Simulation summary

Crystal; Space group; Functional; Remark; Result
Bi2MgSnO6; P21/c; r2SCAN+rVV10; -; "shear modulus μ 71 GPa; E 185 GPa"
silicon ditelluride; #15; HSE06; -; calculated band-gap energy 1.32 eV
thallium tetrafluoroaluminate; #15; PBE0; -; calculated band-gap energy 6.31 eV
Zn3MgSe4; #121; G0W0 with the Wannier-Mott model (from r2SCAN); with the binding by the Wannier-Mott model; "calculated optical bandgap at the G0W0/BSE level 3.11 eV; lowest zero-momentum exciton energy E_X (G0W0/BSE) 3.11 eV"